Computed values

compound, symmetry, case, method, remark, result
NiIr3B3, R-3, -, r2SCAN meta-GGA, -, CIE 1976 lightness 77; a* (CIELAB colour) 1; color parameter b* 6; C* 6
Ga3Au3Ca, #11, -, r2SCAN meta-GGA, -, average QTAIM charge of Ca 1.43 e; average QTAIM charge of Au -0.89 e; average QTAIM charge of Ga 0.42 e
Ga4AuPd, #123, -, r2SCAN meta-GGA, -, electronic density of states at the Fermi level N(E_F) 0.35 per eV per atom
GaFe3C, #166, -, r2SCAN meta-GGA, -, interband ε_2 at 0.5 eV 56; interband ε_2 at 0.75 eV 35; interband ε_2 at 1 eV 28; interband ε_2 at 1.25 eV 20; interband ε_2 at 1.5 eV 18; interband ε_2 at 2 eV 14
Eu2Hf2O7, Fd-3m, 151Eu Mössbauer spectrum, r2SCAN meta-GGA, -, δ(Eu) relative to EuF3 0.0 mm/s
MnCo2Zn, Imm2, -, r2SCAN meta-GGA, -, λ at the reflectance dip 550 nm; dip reflectivity R_dip 46 %
Y5CuTe4, I4/m, -, r²SCAN+rVV10, -, shortest Y–Cu bond length 2.74 Å; shortest Y–Te bond length 3.07 Å
Ba2B6O13H4, #4, -, r²SCAN shifted to the HSE06 gap, -, "refractive index (589 nm, 14° from c) 1.63; refractive index at 589 nm for light polarized at 24° to a 1.65; b-axis refractive index at 589 nm 1.66"
In5Co2Zr2Sc2, #10, -, r2SCAN meta-GGA, -, electronic density of states at the Fermi level N(E_F) 0.53 per eV per atom
orthorhombic SnCd2O4, -, -, r2SCAN meta-GGA, -, electron effective mass m_n* (density of states) 0.18 mₑ; N_C (300 K) 2e+18 per cm³; spacing of the two lowest CBs 2.94 eV; m_h* 2.9 mₑ; density of states effective mass of holes 7.4 mₑ; valence-band effective DOS at room temperature 5.1e+20 per cm³
double perovskite OsScCa2O6, -, -, r2SCAN meta-GGA, -, total magnetic moment per atom 0.0 μB per atom
C30H16Cl2CuN4O4, #2, -, r²SCAN+rVV10, -, CBM effective mass 6.10 mₑ
Ni2CdTeO6, #146, -, r²SCAN+U, -, ΔE_f -1.3 eV atom⁻¹
PtNiLa2N, #123, -, r2SCAN meta-GGA, -, shortest Ni–N bond length 1.83 Å; shortest La–N bond length 2.59 Å; shortest La–Pt bond length 3.17 Å
Hf3Ru4Sb, R-3m, -, r2SCAN meta-GGA, -, interband ε_2 at 0.5 eV 17; interband ε_2 at 0.75 eV 8.4; interband ε_2 at 1 eV 6.3; interband ε_2 at 1.25 eV 9.5; interband ε_2 at 1.5 eV 20; interband ε_2 at 2 eV 25
In6Ge2IrO8, #225, -, r2SCAN meta-GGA, "metallic, and in good metals electrons carry most of the heat", Pugh's ratio B/G 2.79; speed of sound (longitudinal) 4.95 km s⁻¹; speed of sound (transverse waves) 2.44 km s⁻¹; average sound velocity 2.74 km s⁻¹; Θ_D 329 K; κ_min 0.89 W/mK
GaAlSn, F-43m, 119Sn Mössbauer spectrum, r2SCAN meta-GGA, -, Sn Mössbauer shift δ (w.r.t. CaSnO3 or SnO2) 2.29 mm/s; electric quadrupole splitting at the tin nucleus 0.00 mm/s
Re2Tm5O12, #12, -, r2SCAN meta-GGA, -, shortest Re–O bond length 1.94 Å; shortest Tm–O bond length 2.15 Å
Rh4MgSc, #216, -, r2SCAN meta-GGA, -, bulk modulus K 179 GPa
MoInSr2O6, #139, -, r²SCAN+U, -, hole effective mass in the ab plane 4.8 mₑ; effective mass of holes in the c direction 11 mₑ
Pd2Co2AsP, #99, -, r2SCAN meta-GGA, -, interband ε_2 at 0.5 eV 42; interband ε_2 at 0.75 eV 41; interband ε_2 at 1 eV 32; interband ε_2 at 1.25 eV 28; interband ε_2 at 1.5 eV 25; interband ε_2 at 2 eV 17
IrTaS4, #31, -, r²SCAN+rVV10, -, in-plane electron effective mass 0.76 mₑ; electron effective mass m_n* (density of states) 3.0 mₑ; N_C (300 K) 1.3e+20 per cm³; spacing of the two lowest CBs 0.00 eV; m_h* 1.7 mₑ; effective mass of holes within the layers 1.3 mₑ
In3RhSc12, #123, -, r2SCAN meta-GGA, -, m(Rh) -0.08 μ_B
Np2NaCs3O9, #164, -, r2SCAN meta-GGA, -, V/N 18 Å^3/atom